With AM05, we obtain for ZnSn2 [Fm-3m] a Drude plasma energy (mean over directions) of 7.422 eV and a resistivity times mean free path, ρλ (mean over directions) of 10.82 10⁻¹⁶ Ω m².
With PBEsol, we obtain for Ru2Rh [C2/c] (on the lattice of Ru2Ni) (remark: doubtful) a Drude plasma energy (mean over directions) of 6.826 eV.
With LDA, we obtain for TiHf2V [F-43m] (remark: doubtful) a Drude plasma energy (mean over directions) of 5.317 eV and a resistivity times mean free path, ρλ (mean over directions) of 5.875 10⁻¹⁶ Ω m².
With PBEsol, we obtain for In3NAsSb [P3m1] (-1% uniaxial strain along [1-100]) (remark: doubtful) a Drude plasma energy (mean over directions) of 2.182 eV.
With PBEsol, we obtain for PtIrSi [P4/nmm] a Drude plasma energy (mean over directions) of 4.719 eV, a Drude plasma energy (in the basal plane) of 4.813 eV, a Drude plasma energy (along c) of 4.526 eV, a resistivity times mean free path, ρλ (mean over directions) of 11.55 10⁻¹⁶ Ω m², a resistivity times mean free path, ρλ (in the basal plane) of 11.19 10⁻¹⁶ Ω m² and a resistivity times mean free path, ρλ (along c) of 12.35 10⁻¹⁶ Ω m².
Calculations on BaMg4La [F-43m] with PBEsol yield a Drude plasma energy (mean over directions) of 2.988 eV, a resistivity times mean free path, ρλ (mean over directions) of 19.87 10⁻¹⁶ Ω m², a Poisson's ratio (Hill average) of 0.275, a longitudinal speed of sound in a polycrystal of 3.824 km/s, a transverse speed of sound in a polycrystal of 2.131 km/s and an elastic Debye temperature of 228.2 K.
Calculations on BaLi3 [Pmmm] (on the lattice of BaMg3) with r2SCAN yield a Drude plasma energy (mean over directions) of 3.763 eV and a resistivity times mean free path, ρλ (mean over directions) of 16.42 10⁻¹⁶ Ω m².
With r2SCAN, we obtain for TiIr2In [I4/mmm] (remark: doubtful) a Drude plasma energy (mean over directions) of 5.005 eV, a Drude plasma energy (in the basal plane) of 2.300 eV, a resistivity times mean free path, ρλ (mean over directions) of 15.01 10⁻¹⁶ Ω m² and a resistivity times mean free path, ρλ (in the basal plane) of 65.14 10⁻¹⁶ Ω m².
With r2SCAN, we obtain for BaAl2Sn3 [P6/mmm] a Drude plasma energy (mean over directions) of 6.587 eV, a Drude plasma energy (in the basal plane) of 6.562 eV, a Drude plasma energy (along c) of 6.637 eV, a resistivity times mean free path, ρλ (mean over directions) of 11.54 10⁻¹⁶ Ω m², a resistivity times mean free path, ρλ (in the basal plane) of 11.55 10⁻¹⁶ Ω m² and a resistivity times mean free path, ρλ (along c) of 11.54 10⁻¹⁶ Ω m².
Calculations on CaLaCu2As2 [P-3m1] with r2SCAN yield a Drude plasma energy (mean over directions) of 2.650 eV, a Drude plasma energy (in the basal plane) of 3.118 eV, a Drude plasma energy (along c) of 1.271 eV, a resistivity times mean free path, ρλ (mean over directions) of 29.04 10⁻¹⁶ Ω m², a resistivity times mean free path, ρλ (in the basal plane) of 21.19 10⁻¹⁶ Ω m² and a resistivity times mean free path, ρλ (along c) of 112.2 10⁻¹⁶ Ω m².
With r2SCAN, we obtain for LaInAlSn [Pmmm] a Drude plasma energy (mean over directions) of 6.658 eV and a resistivity times mean free path, ρλ (mean over directions) of 10.89 10⁻¹⁶ Ω m².
With r2SCAN, we obtain for LaIn2 [Imma] a Drude plasma energy (mean over directions) of 2.778 eV and a resistivity times mean free path, ρλ (mean over directions) of 22.11 10⁻¹⁶ Ω m².